First-principles data

N on O's site next to Zn on Sn's site in rutile SnO2 in P42/mnm (charge +2, spin 1/2, about C1 symmetry, nucleus: O with 1 N at 1.35 Å and 2 Sn at 2.14 to 2.30 Å, 1.35 Å from the atom with the most spin) was studied in DFT-HSE06, where its isotropic ¹⁷O hyperfine coupling a equals -23.8 MHz, its axial ¹⁷O hyperfine coupling b (A∥ = a + 2b) equals -32.9 MHz, its quadrupole coupling eQVzz/h of ¹⁷O equals -11.3 MHz, its field-gradient asymmetry η equals 0.32, its net spin on the atom (in its Voronoi cell) equals 0.180 electrons and its net s spin on the atom (in its PAW sphere) equals 0.004 electrons.
Within DD-r2SCAN, a defect pair of zinc-site gallium and oxygen-site nitrogen in zinc(II) oxide (most stable geometry for each charge state) (remark: not checked against measurements) is found to have a relaxation volume (charge +1, Fermi level at the valence band top) of 2.4 Å³, a relaxation volume (charge +1, Fermi level at the conduction band bottom) of 4.9 Å³, a slope of the formation energy with tensile biaxial strain in the (001) plane (charge +1, Fermi level at the valence band top) of -79 meV/%, a slope of the formation energy with tensile strain under uniaxial stress along [100] (charge +1, Fermi level at the valence band top, minimum over orientations) of -23 meV/% and a slope of the formation energy with tensile strain under uniaxial stress along [100] (charge +1, Fermi level at the valence band top, maximum over orientations) of -21 meV/%.
Within ωB97M-V/SMD//B3LYP-D4, Si-H bond scission in Si(OSiH3)(SiH3)2-H by water, helped by NH3, in aqueous solution (cluster model of native silicon oxide) (associative attack at 1 molar etchant, with 3 more water molecules included explicitly) (remark: this method missed its lab check) is found to have a gas-phase electronic part of the Gibbs energy barrier at 25 °C of 27.2 kJ/mol, a continuum solvation part of the Gibbs energy barrier at 25 °C of -17.2 kJ/mol, a zero-point part of the Gibbs energy barrier at 25 °C of -1.1 kJ/mol, a thermal enthalpy part of the Gibbs energy barrier at 25 °C of -2.8 kJ/mol and an entropic (-TΔS) part of the Gibbs energy barrier at 25 °C of 61.4 kJ/mol.
the surface step Rh(C2H4)(acac)* → Rh(C2H4)* + acac* on the Rh(100) surface (acac: acetylacetonate) was studied in harmonic transition-state theory on r2SCAN+rVV10//rev-vdW-DF2 (remark: the same calculation in rev-vdW-DF2 missed its lab check on barriers), where its log10 of the forward rate constant in s⁻¹ (200 °C) equals 8.4, its log10 of the forward rate constant in s⁻¹ (300 °C) equals 9.2, its log10 of the forward rate constant in s⁻¹ (400 °C) equals 9.8 and its log10 of the backward rate constant in s⁻¹ (300 °C, per site at unit coverages) equals 10.6.
Within LAK on r2SCAN geometries, the P63mc phase of GaN incorporating 1.2×10²¹ Sb atoms per cm³ in place of 2.78% of its N atoms (periodically repeated neutral dopants, lattice constants fixed at the undoped r2SCAN values, no SOC) (remark: not checked against measurements) is found to have a calculated mean energy of the second-lowest impurity band in the gap (above the valence band edge) of 1.14 eV, a calculated bottom of the second-lowest impurity band in the gap (above the valence band edge) of 1.01 eV, a calculated top of the second-lowest impurity band in the gap (above the valence band edge) of 1.33 eV, a filling of the second-lowest impurity band in the gap of 100 %, a share on Sb of the second-lowest impurity band in the gap of 37 % and a share on Sb's neighbors of the second-lowest impurity band in the gap of 17 %.
Within ωB97M-V//ωB97X-D3(BJ), the gas-phase dissociative ionization e⁻ + MgCp(SiMe3) → Mg(SiMe3)⁺ + Cp + 2 e⁻ (remark: not checked against measurements) is found to have a thermochemical threshold energy at 0 K of 9.30 eV.
a zero-bias MIM junction of FE ZrO2(001) (Pca2_1) with W(110) on both sides (8 cation planes thick, bcc W strained to fit the film, abrupt single-domain model, polarization counted from cubic fluorite, with 1/2 O removed and 1/2 N added for each outermost cation at its top interface, polarized away from the top interface, planes counted from the interface that the polarization points away from) was studied in r2SCAN+rVV10 (remark: not checked against measurements), where its out-of-plane polar cation-anion offset in cation plane 2 equals 0.29 Å, its out-of-plane polar cation-anion offset in cation plane 3 equals 0.31 Å, its out-of-plane polar cation-anion offset in cation plane 4 equals 0.31 Å, its out-of-plane polar cation-anion offset in cation plane 5 equals 0.31 Å, its out-of-plane polar cation-anion offset in cation plane 6 equals 0.32 Å and its out-of-plane polar cation-anion offset in cation plane 7 equals 0.32 Å.
gaseous GaF3(PMe3) (name: trifluoro(trimethylphosphine)gallium) was studied in G0W0@ωB97X-D3(BJ)//ωB97X-D3(BJ), where its binding energy of occupied level 1 (counted from the highest, with levels of like energy grouped) equals 11.0 eV.
A Zn atom (bonded to 4 O and 1 H; to 4 O without the defect; 1.67 Å from the defect) at interstitial H (charge -1; as H on metal; nearest metals Zn at 1.6 Å, Zn at 1.7 Å, Ga at 3.0 Å, Ga at 3.1 Å and Zn at 3.6 Å) in a-In–Ga–Zn–O with cation ratio In:Ga:Zn = 1:1:4 was studied in HSE06 on r2SCAN geometries (remark: such values missed their lab check; a learned potential made the glass; usually not the lowest form at this charge), where its quadrupole coupling C_Q of ⁶⁷Zn equals -16.1 MHz.
Within r2SCAN+rVV10, monoclinic P21/c HfO2 with 3.12% anion-site N doping and 1.56% of O sites vacant for charge compensation (sharing the in-plane lattice of the polar phase's (001) film at -2% biaxial strain, in the orientation where its own energy is lowest, Hf32O61N2 computational cell) is found to have a mean Bader charge of Hf of 2.70 e, a mean Bader charge of N of -1.75 e and a mean Bader charge of O of -1.36 e.
Within HSE06 on r2SCAN geometries, an O atom (bonded to 3 Ga; 3.60 Å from the defect) at an O vacancy with one H 4.0 Å away (charge +1; as H on metal; the missing O was bonded to 3 Ga; the metals nearest to the vacant site are Ga at 1.7 Å, Ga at 2.1 Å, Ga at 2.4 Å, Ga at 3.0 Å and Ga at 3.4 Å) in amorphous Ga-Zn-O with Ga:Zn = 5:1 (remark: such values missed their lab check; a learned potential made the glass; includes a lasting rearrangement of the glass) is found to have a quadrupole coupling C_Q of ¹⁷O of 5.64 MHz.
One impact of a neutral 50 eV Ar atom on (0001) surface of α-quartz SiO2 with 9.7 geminal silanols per nm², after 9.7 OH/nm² have been substituted by Cl (perpendicular impact on a slab at 0 K, lateral offsets of 1.93 Å from Cl lying 0.7 Å above the uppermost host atom and 0.54 Å from O lying 1.4 Å below it, depth positive below that atom) was studied in r2SCAN molecular dynamics (remark: one trajectory, not a mean), where its kinetic energy of the slab (at 26.5 fs) equals 2.74 eV, its kinetic energy of the slab (at 30.4 fs) equals 11.19 eV, its kinetic energy of the slab (at 78.4 fs) equals 17.75 eV, its kinetic energy of the slab (at 226.3 fs) equals 9.92 eV, its kinetic energy of the slab (at 423.1 fs) equals 5.50 eV and its kinetic energy of the slab (at 588.7 fs) equals 3.67 eV.
Within r2SCAN+rVV10, a rutile TiO2 supercell (16 formula units) with 1 V substituting for Ti and 1 N for O (most stable of the configurations tested, unstressed, monoclinic Cm, axes as in ideal rutile with a ≤ b) (remark: not checked against measurements; undoped rutile TiO2 comes out much too soft; includes local shifts around the defects) is found to have a mean polar displacement of Ti along a of 0.007 Å, a mean polar displacement of Ti along b of 0.007 Å and a mean polar displacement of Ti along c of 0.039 Å.
The band of the antisymmetric C-H stretch of CH3 bonded to C (6 modes per cell) at the reacting site before the step O-SiH2(NHtBu)* + H2O → O-SiH2(OH)* + tBuNH2 (earlier: SiH2(NHtBu)2 binds at O-H and loses NHtBu as tBuNH2) on amorphous InGaZnO4 surface model (OH coverage = 6.9 nm⁻²) (1.2 nm² surface cell) was studied in r2SCAN+rVV10 (remark: such values missed their lab check in r2SCAN+rVV10; one small patch, and a learned potential made the glass), where its harmonic wavenumber of the band's lowest mode equals 3059 cm-1, its harmonic wavenumber of the band's highest mode equals 3104 cm-1, its harmonic wavenumber (as seen by a field normal to the surface) equals 3074 cm-1 and its harmonic wavenumber (as seen by a field parallel to the surface) equals 3094 cm-1.
H2O* → OH* + H* on O-precovered, Si-terminated Mo3Si(110) (17.7 O/nm²) (supercell area of 1.35 nm²) was studied in harmonic transition-state theory on optB88-vdW//rev-vdW-DF2 (remark: the same calculation in rev-vdW-DF2 missed its lab check on clean surfaces' barriers; the surface itself rearranges; the layer rearranges into a lower form than its reference; the layer has a lower arrangement that the search missed; the barrier may be far too high, as the path may not begin at the reactant's lowest pose; counts from the reactant's rearranged layer; the top may be too high, as its layer is in a higher form than the reactant's; may include a further rebuilding of the surface; only an estimate, as no saddle converged; may be too fast, as any rise to the separated fragments isn't counted), where its log10 of the forward rate constant in s⁻¹ (200 °C) equals -15.3, its log10 of the forward rate constant in s⁻¹ (300 °C) equals -10.4 and its log10 of the forward rate constant in s⁻¹ (400 °C) equals -6.9.
Within LAK ΔSCF on r2SCAN geometries, an O atom (neighbours Ga at 1.86 Å (which has 4 O), In at 2.11 Å (5 O), In at 2.29 Å (5 O), In at 2.53 Å (6 O); 2.48 Å from the defect) at interstitial H (charge -1; as H on metal; nearest metals Zn at 1.7 Å, In at 1.9 Å, Zn at 2.5 Å, Ga at 2.9 Å and In at 3.2 Å) in a-In–Ga–Zn–O with cation ratio In:Ga:Zn = 5:1:3 (remark: not checked against measurements; a learned potential made the glass; usually not the lowest form at this charge; without the cell's charged background, about 0.2 eV higher per unit of positive charge) is found to have a core-level O 1s binding-energy shift (relative to its element's mean in the defect-free film) of 0.28 eV.
Within DFT-r2SCAN, an O atom (bonded to 3 Ga at 1.86 to 1.91 Å) in amorphous In-Ga-O with In:Ga = 1:2 (sample 3, generated by quenching, no defect introduced) (remark: such values missed their lab check; a learned potential made the glass) is found to have a quadrupole coupling C_Q of ¹⁷O of 4.39 MHz and a field-gradient asymmetry η of 0.38.
the reaction Ru(hfac)2(CO)2* → Ru(hfac)2(CO)* + CO* on Ru(0001) precovered with 5.0 O per nm² (1.59 nm² cell, hfac: hexafluoroacetylacetonate) was studied in harmonic transition-state theory on RPBE//rev-vdW-DF2 (remark: any barrier to entering the layer is left out; may be too fast, as any rise to the separated fragments isn't counted), where its log10 of the reaction probability per collision from the gas (300 °C, if the layer doesn't block it) equals -23.8.
A defect pair of oxygen-site sulfur and hafnium-site strontium in monoclinic hafnium dioxide in No. 14 (net charge +2, at the O lattice position having 3 Hf atoms 2.04 to 2.14 Å away) was studied in DFT-r2SCAN (remark: such values missed their lab check), where its initial-state O 1s binding-energy shift from the perfect crystal (one atom 1.6 Å from the defect's centre) equals 2.41 eV, its initial-state O 1s binding-energy shift from the perfect crystal (one atom 1.7 Å from the defect's centre) equals 2.28 eV, its initial-state O 1s binding-energy shift from the perfect crystal (mean over 2 atoms 3.1 Å from the defect's centre, the lower in value of 2 sorts there) equals -0.04 eV, its initial-state O 1s binding-energy shift from the perfect crystal (one atom 3.1 Å from the defect's centre, the higher in value of 2 sorts there) equals 0.77 eV, its initial-state O 1s binding-energy shift from the perfect crystal (one atom 3.2 Å from the defect's centre) equals 0.77 eV and its initial-state O 1s binding-energy shift from the perfect crystal (one atom 3.3 Å from the defect's centre) equals 1.14 eV.
Within r2SCAN ΔSCF, a defect pair of lanthanum-site hafnium and lanthanum-site strontium in hexagonal lanthanum(III) oxide in No. 164 (charge -2, on the O site with 4 La at 2.37 to 2.45 Å, atom: O with 1 Hf at 2.16 Å, 3 La at 2.59 to 2.79 Å and 1 Sr at 2.88 Å, 2.2 Å from the defect) (remark: such values missed their lab check) is found to have a core-level O 1s binding-energy shift (relative to the same site in the perfect crystal) of 0.24 eV, a core-level O 1s binding-energy shift (relative to the mean over O's sites in the perfect crystal) of -0.02 eV, an initial-state part of the O 1s shift (relative to the same site in the perfect crystal) of 0.06 eV and a final-state (screening) part of the O 1s shift (relative to the same site in the perfect crystal) of 0.18 eV.
Within DFT-r2SCAN, a Zn atom (bonded to 4 O; 3.82 Å from the defect) at an O vacancy (charge 0; the missing O was bonded to 2 In and 1 Zn; nearest metals Zn at 1.3 Å, In at 2.1 Å, In at 2.2 Å, Ga at 2.9 Å and Ga at 3.0 Å) in a-In–Ga–Zn–O with cation ratio In:Ga:Zn = 2:1:3 (remark: not checked against measurements; a learned potential made the glass; with the core hole its sign may differ) is found to have an initial-state Zn 1s binding-energy shift (relative to its element's mean in the defect-free film) of -0.12 eV and an initial-state Zn 1s binding-energy shift (relative to the same atom without the defect) of -0.01 eV.
polar orthorhombic Hf0.75Zr0.25O2 (space group 29) with a cation-site Si fraction of 6.25% (fully relaxed Hf23Zr7Si2O64 supercell, one special quasi-random structure) was studied in r2SCAN+rVV10, where its mean Born effective charge of Si equals 4.38 e, its mean Born effective charge of Hf equals 5.21 e, its mean Born effective charge of Zr equals 5.27 e and its mean Born effective charge of O equals -2.58 e.
Within r2SCAN+rVV10, a single Co atom adsorbed on the Ta(110) surface at a biaxial tensile strain of 1.5% (remark: this method missed its lab check on metal adatoms; functionals disagree on its spin) is found to have an adsorption energy from the free atom (negative if bound) of -4.664 eV.
A C atom (in C5H5; bonded to H and 2 C, and to Ti of the surface; one of 5 alike) of reacted HfCp(NMe2)3 (split into C6H18HfN3 (on Si and Ti) and C5H5 (on Ti)) on pristine C54 TiSi2(001) (at a coverage of 0.64/nm²) was studied in r2SCAN ΔSCF on r2SCAN+rVV10 geometries (remark: not checked against measurements; the thin slab distorts; the surface is metastable, as it has a lower form; other products may be lower), where its core-level C 1s binding-energy shift (relative to C bonded to H, 2 C and Hf in gaseous HfCp(NMe2)3, after adding the adsorbate-free surface's work function) equals -1.69 eV, its initial-state part of the C 1s shift (relative to C bonded to H, 2 C and Hf in gaseous HfCp(NMe2)3, after adding the adsorbate-free surface's work function) equals 0.61 eV and its final-state (screening) part of the C 1s shift (relative to C bonded to H, 2 C and Hf in gaseous HfCp(NMe2)3, after adding the adsorbate-free surface's work function) equals -2.30 eV.